With rev-vdW-DF2, we obtain for the band of the bend of OH bonded to Si (mixed with the skeletal bend at CH bonded to two C and Hf; the lower in wavenumber of 2 such; one mode per cell) at the reacting site after the step O-H* + Hf(MeCp)2Me(OMe) → O-Hf(MeCp)2(OMe)* + CH4 on α-cristobalite SiO2(101) with 4.9 single silanols per nm² (1.6 nm² cell) (remark: not checked against measurements; the product may have lower forms) a per-cell infrared absorption intensity for light polarized normal to the surface of 34 km/mol.